formula  symmetry  case  method  remark  result
WMoSn  I4/mmm  -  HSE06  -  elastic constant C33 300.7 GPa; elastic constant C44 91.25 GPa; Poisson's ratio (Hill average) 0.250; longitudinal speed of sound in a polycrystal 5.208 km/s; transverse speed of sound in a polycrystal 3.006 km/s; elastic Debye temperature 375.9 K
monoclinic Rb2KTlBr4  P2/m  -  PET-OMat-S (machine-learned potential)  -  volume 40.7 Å³/atom
cubic La3CoSn  Pm-3m  (111) plane strained biaxially by +1.6%, remaining dimensions unchanged  r2SCAN+rVV10  -  density of states within about 0.2 eV of the Fermi level 0.696 states/eV per atom
monoclinic AsPS3  Pc  -  LDA  doubtful: it relaxed to a cell whose proportions differ from the given one's by over 8%  volume 20.3 Å³/atom
Cd6HgS6Se  R3m  -  PET-OMat-S (machine-learned potential)  -  lowest optical phonon at the zone centre (negative if imaginary) 19.57 cm⁻¹
zinc-blende BeS  F-43m  +2% biaxial strain in the (111) plane  r2SCAN  -  calculated smallest direct gap 5.963 eV
monoclinic KAgH2  C2/m  -  PET-OMAD-S (machine-learned potential)  -  volume 18.8 Å³/atom
Sc3PtZn3Si2  P-62m  -  HSE06  -  calculated band gap 0.00 eV
BaCdO2  Pnma  on the lattice of SrCdO2  SCAN+rVV10  -  calculated smallest direct gap 1.697 eV
WPt2Ni  I-4m2  -  PBEsol  -  elastic Debye temperature 343.9 K
HfFe5  F-43m  +3.6% uniaxial strain along [110]  r2SCAN  -  density of states within about 0.2 eV of the Fermi level 0.368 states/eV per atom; spin polarisation near the Fermi level -22.29 %; largest spin moment on one atom 3.073 μB; energy relative to the unstrained cell 12.31 meV/atom; uniaxial stress, positive in tension 8.006 GPa
Rh3Sb  I4/mmm  -  r2SCAN  -  energy of formation -0.21 eV/atom